Calculated properties

Calculations on the etch step (*Si)2(*SiH)Si(NH2) + HF(g) → (*Si)2SiF(NH2) + *SiH2 (HF breaking the Si-Si dimer bond) on Si(100)-(2×1), with one NH2 and one H on each dimer, and every NH2 on the same side of the row (1.18 nm² cell) with r2SCAN+rVV10 (remark: its k-points omit Γ, so the gap may be too wide) yield a HOMO level of the slab before the etch step (E_vac = 0) of -4.53 eV and a LUMO level of the slab before the etch step (E_vac = 0) of -3.02 eV.

Calculations on α-cristobalite SiO₂(101) bearing 4.9 single silanols per nm², after substitution of 0.6 OH per nm² by F (1.63 nm^2 surface supercell) with r2SCAN+rVV10 yield a highest occupied energy level of the slab with respect to vacuum of -8.27 eV and a vacuum-aligned CBM energy of the slab of -1.61 eV.